{"compound": "triclinic Ti6CoN", "space_group": "P-1, No. 2", "method": "r2SCAN meta-GGA", "average Bader charge of Ti [e]": 0.68, "average Bader charge of Co [e]": -2.16, "average Bader charge of N [e]": -1.94}
{"compound": "triclinic Ca2Cr2O7", "space_group": "P-1, No. 2", "method": "r2SCAN+U", "average Bader charge of Ca [e]": 1.65, "average Bader charge of Cr [e]": 2.12, "average Bader charge of O [e]": -1.08}